Computed values

Calculations on Sr2Pt4SnSb3 (P-4m2, tetragonal) with r2SCAN meta-GGA yield an ε2^inter(0.5 eV) of 57, an ε2^inter(0.75 eV) of 33, an ε2^inter(1 eV) of 23, an ε2^inter(1.25 eV) of 17, an ε2^inter(1.5 eV) of 16 and an ε2^inter(2 eV) of 13.
With r2SCAN meta-GGA, we obtain for BaPd2Cu3 (P6/mmm, hexagonal) an ε2^inter(3 eV) of 11 and an ε2^inter(5 eV) of 4.4.
With r2SCAN meta-GGA, we obtain for MgV2Ir3 (P4/mmm, tetragonal) an ε2^inter(0.5 eV) of 66, an ε2^inter(0.75 eV) of 48, an ε2^inter(1 eV) of 36, an ε2^inter(1.25 eV) of 36, an ε2^inter(1.5 eV) of 36 and an ε2^inter(2 eV) of 29.
With r2SCAN meta-GGA, we obtain for Pd5Se2 (C2/c, monoclinic) an ε2^inter(3 eV) of 12 and an ε2^inter(5 eV) of 5.3.
Calculations on Pd6P (P21/c, monoclinic) with r2SCAN meta-GGA yield an ε2^inter(0.5 eV) of 89, an ε2^inter(0.75 eV) of 55, an ε2^inter(1 eV) of 43, an ε2^inter(1.25 eV) of 34, an ε2^inter(1.5 eV) of 27 and an ε2^inter(2 eV) of 18.
With r2SCAN meta-GGA, we obtain for Ba4Rh3C5 (C2/m, monoclinic) an ε2^inter(3 eV) of 8.1 and an ε2^inter(5 eV) of 4.0.
With r2SCAN meta-GGA, we obtain for BaIr4Ge6 (Fmm2, orthorhombic) an ε2^inter(3 eV) of 19 and an ε2^inter(5 eV) of 11.
With r2SCAN meta-GGA, we obtain for NbCo4Ru (F-43m, cubic) an ε2^inter(3 eV) of 25 and an ε2^inter(5 eV) of 8.2.
With r2SCAN meta-GGA, we obtain for AgAuZn3 (Pnma, orthorhombic) an ε2^inter(3 eV) of 10 and an ε2^inter(5 eV) of 3.4.
With r2SCAN meta-GGA, we obtain for La2CuGe6 (Amm2) an ε2^inter(0.5 eV) of 81, an ε2^inter(0.75 eV) of 61, an ε2^inter(1 eV) of 45, an ε2^inter(1.25 eV) of 31, an ε2^inter(1.5 eV) of 24 and an ε2^inter(2 eV) of 15.
Calculations on Mg3Pt4Ge4 (Immm, orthorhombic) with r2SCAN meta-GGA yield an ε2^inter(0.5 eV) of 70, an ε2^inter(0.75 eV) of 42, an ε2^inter(1 eV) of 30, an ε2^inter(1.25 eV) of 28, an ε2^inter(1.5 eV) of 23 and an ε2^inter(2 eV) of 18.
Calculations on LaAg2Ga2 (I4/mmm, tetragonal) with r2SCAN meta-GGA yield an ε2^inter(0.5 eV) of 37, an ε2^inter(0.75 eV) of 35, an ε2^inter(1 eV) of 28, an ε2^inter(1.25 eV) of 17, an ε2^inter(1.5 eV) of 13 and an ε2^inter(2 eV) of 12.
Calculations on Sc8ZrN6 (R-3, rhombohedral) with r2SCAN meta-GGA yield an ε2^inter(3 eV) of 3.8 and an ε2^inter(5 eV) of 7.0.
With r2SCAN meta-GGA, we obtain for La2ScPt4Ga3 (P-4m2, tetragonal) an ε2^inter(3 eV) of 9.9 and an ε2^inter(5 eV) of 8.5.
Calculations on LiNiGa (P63/mmc) with r2SCAN meta-GGA yield an ε2^inter(0.5 eV) of 33, an ε2^inter(0.75 eV) of 31, an ε2^inter(1 eV) of 21, an ε2^inter(1.25 eV) of 19, an ε2^inter(1.5 eV) of 16 and an ε2^inter(2 eV) of 9.4.
With r2SCAN meta-GGA, we obtain for CuSbS (Pnma, orthorhombic) an ε2^inter(3 eV) of 14 and an ε2^inter(5 eV) of 8.4.